{"formula": "loss of H⁺ from [MoCl(H2O)5]²⁺ to form [MoCl(OH)(H2O)4]⁺ in aqueous solution", "xc": "LC-ωPBE-D3(BJ)/SMD//B3LYP-D4 with no outer waters and a literature proton hydration energy", "remark": "the same calculation in ωB97M-V/SMD missed its lab check; the method's mean absolute error on like measurements is 4.1 log units", "acid dissociation constant (pKa) at 25 °C": 2.1}
{"formula": "addition of H2O to [WO3(H3SiO4)]⁻ with loss of H⁺ to form [WO3(H2SiO4)(H2O)]²⁻ in aqueous media", "case": "ligand, in any protonation state: silicate", "xc": "r2SCAN-D4/SMD//B3LYP-D4 with 12 explicit outer waters", "remark": "the same calculation in ωB97M-V/SMD missed its lab check; the method's mean absolute error on like measurements is 2.6 log units", "acid dissociation constant (pKa) at 25 °C": 13.2}
{"formula": "[MoO2(O2)(OH)]⁻ = [MoO3(O2)]²⁻ + H⁺ (aqueous)", "case": "ligand, in any protonation state: peroxide", "xc": "ωB97M-V/SMD//B3LYP-D4 with 12 explicit outer waters plus a DLPNO-CCSD(T) correction found without them", "remark": "the same calculation in ωB97M-V/SMD missed its lab check; the method's mean absolute error on like measurements is 1.9 log units", "acid dissociation constant (pKa) at 25 °C": 8.3}
{"formula": "reaction [Al(NH2OH)(H2O)5]³⁺ ⇌ [Al(NH2OH)(OH)(H2O)4]²⁺ + H⁺ in aqueous solution", "case": "ligand, in any protonation state: hydroxylamine", "xc": "ωB97M-V/C-PCM//B3LYP-D4 with no outer waters and a literature proton hydration energy", "remark": "the same calculation in ωB97M-V/SMD missed its lab check", "acid dissociation constant (pKa) at 25 °C": -9.8}